DFT results

According to optB88-vdW, PbBi5 [P-62m, #189] (under 6 GPa pressure) has a mean atomic volume of 30.2 Å^3/atom.

At the WC level, Na2PdI6 [Fm-3m, #225] (remark: doubtful) shows a c11 of 12.14 GPa, a c12 of 24.76 GPa and a c44 of 8.23 GPa.